{"formula": "amorphous InGaZnO₄ generated with a cooling rate of 3 K/ps", "case": "Zn atom (bonded to 4 O; 2.56 Å from the defect) at an O vacancy holding two H (charge +2; as one H on metal and a hydroxyl; the missing O was bonded to 2 In, 1 Ga and 1 Zn; nearest metals Ga at 1.9 Å, Zn at 2.1 Å, In at 2.3 Å, In at 2.5 Å and Zn at 3.3 Å)", "xc": "r2SCAN", "remark": "such values missed their lab check; a learned potential made the glass", "⁶⁷Zn quadrupolar coupling constant C_Q [MHz]": 9.4, "quadrupole asymmetry parameter η": 0.60}